Calculated properties

Q: What does hybrid DFT (HSE06) give for tetragonal CuGa2AsS2 (space group I-4m2, No. 119) (-1% uniaxial strain along [100])?
A: The unit-cell parameter c is 16.45 angstrom, the theoretical density is 4.691 g/cm^3, the mean nearest-neighbour distance is 2.344 angstrom, the smallest first-neighbour distance of sulfur is 2.329 angstrom and the avg. transverse strain ε_T is 0.264 %.

Q: What does hybrid DFT (HSE06) give for MgTi2C (space group P63/mmc)?
A: The average DOS within approximately ±0.2 eV of the Fermi level is 0.467 states/eV per atom.

Task: estimate the DFT (PBEsol) result for Ga2AlPAs2 (space group Cm).
Answer: mean atomic volume 22 A^3/atom

Task: estimate the DD-r2SCANH result for monoclinic ordered LiGaS0.5Te1.5 (space group C2, No. 5).
Answer: calculated bandgap 3.1 eV